Computed values

Calculations on a BeAl2O4(100)/La2Si2O7(001) junction with r2SCAN+rVV10 yield a work of separation of 2.00 J/m², a shortest distance across of 1.78 Å and an interface dipole of 0.513 eV. With r2SCAN+rVV10, we obtain for Amm2 BaTiO3(100) on R-3m LaCuO2(01-12) a work of separation of 1.61 J/m², a shortest distance across of 1.84 Å and an interface dipole of 0.644 eV. Calculations on Cmcm Sr2Ta2O7(010) on I-42m Cu2ZnGeSe4(101) with r2SCAN+rVV10 yield a work of separation of 0.458 J/m², a shortest distance across of 1.87 Å and an interface dipole of -0.891 eV. Calculations on a Rh(100)/Ba3MgNb2O9(10-12) junction, fit 2 with r2SCAN+rVV10 (remark: this method failed a lab check: work of separation) yield a work of separation of 1.52 J/m². With r2SCAN+rVV10, we obtain for a LaCuO3(01-12)/BaSiO3(001) junction (remark: this method failed a lab check: work of separation) a work of separation of 1.03 J/m². With r2SCAN+rVV10, we obtain for an AgScSe2(10-12)/LaCuO2(11-20) junction, fit 2 a work of separation of 0.971 J/m², a shortest distance across of 1.99 Å and an interface dipole of 2.42 eV. Calculations on a Pt(111)/LaPb3(110) junction with r2SCAN+rVV10 yield a work of separation of 2.99 J/m², a shortest distance across of 2.73 Å and a contact potential of 2.54 eV. Calculations on a LaCu2(10-11)/TaN(10-11) (P-6m2) junction with r2SCAN+rVV10 yield a work of separation of 3.31 J/m², a shortest distance across of 2.43 Å and a contact potential of -1.00 eV. With r2SCAN+rVV10, we obtain for Fm-3m Al(111) on P6/mmm NbAu2(10-10), fit 4 a work of separation of 3.96 J/m², a shortest distance across of 2.55 Å and a contact potential of -0.00613 eV. Calculations on a SrPd5(10-10)/body-centered cubic W(110) junction with r2SCAN+rVV10 yield a work of separation of 4.54 J/m², a shortest distance across of 2.55 Å and a contact potential of 0.388 eV. Calculations on I4/mmm In(101) on Im-3m Ta(110), fit 3 with r2SCAN+rVV10 yield a work of separation of 2.72 J/m², a shortest distance across of 2.87 Å and a contact potential of -0.918 eV. With r2SCAN+rVV10, we obtain for a PbSe(111)/PdP2O6(210) junction a work of separation of 0.842 J/m², a shortest distance across of 2.60 Å and an interface dipole of -3.30 eV. With r2SCAN+rVV10, we obtain for an Ag(100)/Ba3TiS5(001) junction, fit 2 (remark: this method failed a lab check: work of separation) a work of separation of 0.803 J/m². Calculations on a Zr5Ge3(10-10)/LaCu2(10-11) junction with r2SCAN+rVV10 yield a work of separation of 2.67 J/m², a shortest distance across of 2.41 Å and a contact potential of 0.369 eV. Calculations on a SrO2(001)/cubic ZnS(100) junction with r2SCAN+rVV10 yield a work of separation of 0.470 J/m², a shortest distance across of 2.18 Å and an interface dipole of -1.04 eV. Calculations on a Ba3V2O8(0001)/SrAl4O7(110) junction with r2SCAN+rVV10 yield a work of separation of 1.26 J/m², a shortest distance across of 1.77 Å and an interface dipole of -1.42 eV. With r2SCAN+rVV10, we obtain for a RbCl(100)/La2SiO5(010) junction a work of separation of 0.720 J/m², a shortest distance across of 2.67 Å and an interface dipole of -1.15 eV. Calculations on a HfB12(111)/Cu3Ge(100) junction with r2SCAN+rVV10 yield a work of separation of 3.44 J/m², a shortest distance across of 2.14 Å and a contact potential of 0.985 eV. Calculations on a BaNb7O9(001)/Cu(100) junction, fit 2 with r2SCAN+rVV10 yield a work of separation of 1.44 J/m², a shortest distance across of 2.56 Å and a contact potential of -1.75 eV. With r2SCAN+rVV10, we obtain for a Mo3Ge(110)/ScAlO3(100) junction (remark: this method failed a lab check: work of separation) a work of separation of 2.26 J/m². Calculations on Fm-3m Pt(100) on Fm-3m Pb(100) with r2SCAN+rVV10 yield a work of separation of 3.17 J/m², a shortest distance across of 2.73 Å and a contact potential of 1.87 eV. Calculations on a CuGaO2(01-12)/TiO2(100) (P42/mnm) junction with r2SCAN+rVV10 yield a work of separation of 0.847 J/m², a shortest distance across of 1.91 Å and an interface dipole of -0.711 eV. With r2SCAN+rVV10, we obtain for an IrO2(100)/YCrO3(100) junction, fit 2 (remark: this method failed a lab check: work of separation) a work of separation of 3.14 J/m². Calculations on Tl(0001) on Na2O(111) (antifluorite structure) with r2SCAN+rVV10 (remark: this method failed a lab check: a work of adhesion's change between two substrates) yield a work of separation of 0.430 J/m², a work of adhesion (at most twice the metal's surface energy) of 0.427 J/m² and a contact angle of 95.1 degrees.